Calculated properties

Formula; Method; Length of the first reactant's boron–carbon bond undergoing reaction [angstrom]; MBO of the reacting B–C bond in reactant 1; Hirshfeld stockholder charge of the first reactant's boron atom [e]; Separation between the H and O atoms of the second reactant's reacting bond [angstrom]; Mayer bond order of the second reactant's reacting hydrogen–oxygen bond
homogeneous gas-phase protolytic reaction between B(CH3)2(OCH3) and CH3OH producing B(CH3)(OCH3)2 and CH4; ωB97X-D3(BJ); 1.58; 1.18; 0.22; 0.96; 0.98